hexagonal YHf2Re6(0001) (P6_3/mmc, #194) by r2SCAN meta-GGA => surface energy γ 2.22 J/m^2
orthorhombic In2ONF (Ibca, #73) by r2SCAN+rVV10 => modulus of rigidity (G) 51 GPa, Young's modulus (Y) 137 GPa
orthorhombic La3SnN (Cmcm, #63) by r2SCAN meta-GGA (remark: the magnetic order is undecided) => maximum local magnetic moment 0.10 Bohr magnetons, magnetization 0.08 T, absolute spin polarisation at the Fermi level 2 %
orthorhombic Ti2FeCo3GaGe (Cmme, #67), neutral point defect V_Fe by r2SCAN meta-GGA => total magnetic moment difference (cell with one vacancy minus perfect cell) 1.97 Bohr magnetons
rhombohedral Cd4TeS7 (R3, #146) by r2SCAN+rVV10 => compression modulus 66 GPa
Ag2Nb2VO7F3 (P21) by r2SCAN meta-GGA => V/N 12.3 Å³ per atom
tetragonal Ga2S3 (I4_1md, #109) by r2SCAN meta-GGA => magnetization M 0.00 μB per atom
zincblende CdTe by r2SCAN meta-GGA => theoretical energy gap 1.16 eV [measured: band gap = 1.5 eV (bulk)]
Cs12Mg11OsCl36 (P-31m) by r2SCAN+rVV10 => magnetization M 0.00 μB per atom
Ti3Cu16O (P-3) by r2SCAN meta-GGA => modulus of rigidity (G) 34 GPa, Young's modulus (Y) 94 GPa
Li3BiSn2O8 (P43212), (001) surface by the study of adsorption in HSE06 (starting from r2SCAN's structures) => adsorption energy E_ads of H at the HSE06 level -2.46 eV
BaPbHfTiO6 (R3m) by r2SCAN meta-GGA => V/N 13.5 Å³ per atom
monoclinic Hf3TiWC4 (Cm, #8) by r2SCAN meta-GGA => magnetization M 0.00 μB per atom
monoclinic Co3Ni2Pt (C2, #5) by r2SCAN meta-GGA => formation energy -0.05 eV/atom
orthorhombic Zr2Sn(013) (Pnma, #62) by r2SCAN meta-GGA => work function φ 3.83 eV
hexagonal Li3La3Ni2Ge(10-10) (P-62m, #189), another cut, no spin by r2SCAN meta-GGA => surface energy γ 0.85 J/m^2
wurtzite-kesterite Ag2ZnSnS4 by r2SCAN+rVV10 => formation energy -0.48 eV/atom
orthorhombic Nb3Co3CuInSn2 (Imm2, #44) by HSE06 hybrid DFT => theoretical energy gap 0.78 eV
tetragonal NbCl4 (I4/mmm, #139) by r2SCAN+rVV10 => formation energy -1.53 eV/atom [measured: NbCl4 (C2/m): formation enthalpy = -695 kJ/mol (298 K)]
monoclinic CsZnPH4Br4 (P2_1/c, #14) by HSE06 hybrid DFT => theoretical energy gap 5.16 eV
MgCd4S5 (I-4) by HSE06 hybrid DFT => theoretical direct band gap 2.59 eV
trigonal Li2SrO2 (P-3m1, #164) by an estimate of Ce³⁺'s light (r2SCAN+U ΔSCF and a learned potential's force constants, scaled to measurement) => predicted energy of the 5d–4f luminescence of Ce³⁺ 2.42 eV
monoclinic CdAlSiP3 (P2_1, #4) by r2SCAN+rVV10 => density 3.46 g/cm3, formation energy ΔEcp relative to the most competing phases 10 meV/atom, cohesive energy (E_coh) 3.85 eV/atom
orthorhombic Sr3LaAl8 (Cmcm, #63), point defect N_i by r2SCAN meta-GGA => Eb of one added N atom 1.85 eV, relaxation volume Ω_rel of an interstitial nitrogen atom 8.1 Å³, change in total magnetic moment of the cell on adding one N atom -1.49 Bohr magnetons